First-principles data

Within r²SCAN+U, monoclinic Ti₂NiO₅ (C2/c) is found to have an electric field gradient Vzz at Ni of -1.73 ×10²¹ V/m², a ηQ(Ni) of 0.07, a Ni quadrupolar coupling constant CQ (absolute value) of 6.77 MHz, a highest Ni NQR frequency of 3.39 MHz, an electric field gradient Vzz at Ti of 1.67 ×10²¹ V/m² and a ηQ(Ti) of 0.66.
monoclinic UMgLi₂S₄ (P2/m) was studied in DFT-r2SCAN, where its electric field gradient Vzz at Mg equals 0.143 ×10²¹ V/m², its ηQ(Mg) equals 0.64, its Mg quadrupolar coupling constant CQ (absolute value) equals 0.688 MHz and its highest Mg NQR frequency equals 0.193 MHz.
trigonal KCsB₂Br₈ (P-3) was studied in r²SCAN+rVV10, where its electric field gradient Vzz at Cs equals 3.29 ×10²¹ V/m², its ηQ(Cs) equals 0.00, its Cs quadrupolar coupling constant CQ (absolute value) equals 0.273 MHz, its highest Cs NQR frequency equals 0.059 MHz, its electric field gradient Vzz at K equals -0.38 ×10²¹ V/m² and its ηQ(K) equals 0.00.
Within DFT-r2SCAN, rhombohedral Ag₁₂Te₆Se (R-3) is found to have an electric field gradient Vzz at Te of 13.0 ×10²¹ V/m², a ηQ(Te) of 0.60, an electric field gradient Vzz at Se of -17.0 ×10²¹ V/m² and a ηQ(Se) of 0.00.
Within DFT-r2SCAN, tetragonal Pt₆NiFe (P4/mmm) is found to have an electric field gradient Vzz at Fe of -0.42 ×10²¹ V/m², a ηQ(Fe) of 0.00, an electric field gradient Vzz at Ni of -9.58 ×10²¹ V/m², a ηQ(Ni) of 0.00, a Ni quadrupolar coupling constant CQ (absolute value) of 37.5 MHz and a highest Ni NQR frequency of 18.8 MHz.
Within DFT-r2SCAN, BaPt2Cd4 (P42/mnm) is found to have an electric field gradient Vzz at Ba of -6.44 ×10²¹ V/m², a ηQ(Ba) of 0.70, a Ba quadrupolar coupling constant CQ (absolute value) of 36.7 MHz, a highest Ba NQR frequency of 19.8 MHz, an electric field gradient Vzz at Cd of 12.4 ×10²¹ V/m² and a ηQ(Cd) of 0.46.
tetragonal Ba₅Ge₂Bi (I4/mcm) was studied in DFT-r2SCAN, where its electric field gradient Vzz at Ge equals 13.3 ×10²¹ V/m², its ηQ(Ge) equals 0.10, its Ge quadrupolar coupling constant CQ (absolute value) equals 62.9 MHz, its highest Ge NQR frequency equals 10.5 MHz, its electric field gradient Vzz at Bi equals 15.9 ×10²¹ V/m² and its ηQ(Bi) equals 0.00.
Within DFT-r2SCAN, orthorhombic ReCs₃O₅ (Cmcm) is found to have an electric field gradient Vzz at Re of -42.1 ×10²¹ V/m², a ηQ(Re) of 0.24, a Re quadrupolar coupling constant CQ (absolute value) of 1973 MHz and a highest Re NQR frequency of 585 MHz.